compound & case & functional & result \\
\hline
aqueous [Ge(C2H4NO2)2(OH)2] complex & octahedral, singlet, ligand bound by 2 amine N and 2 carboxyl O; ligand, in any protonation state: glycinate & B3LYP-D4/C-PCM with 12 explicit outer waters & average Ge–O bond distance for coordinated carboxy groups 1.971 Å; mean coordination bond length ⟨Ge–N(amine)⟩ 2.021 Å; average Ge–OH bond length 1.843 Å; number of hydrogen bonds accepted from the solute by outer-shell water molecules 5; number of solute–outer water hydrogen bonds with the solute as acceptor 6 \\
aqueous [Ge(C3H3O4)(OH)3(H2O)] & trigonal bipyramidal, singlet, ligand bound by 1 carboxyl O, protonated at carboxyl O; ligand, in any protonation state: malonate & B3LYP-D4/C-PCM with 12 explicit outer waters & average Ge–O bond distance for coordinated carboxy groups 1.961 Å; average Ge–OH bond length 1.793 Å; mean Ge–O(water) bond distance 1.951 Å; number of hydrogen bonds accepted from the solute by outer-shell water molecules 3; number of solute–outer water hydrogen bonds with the solute as acceptor 6 \\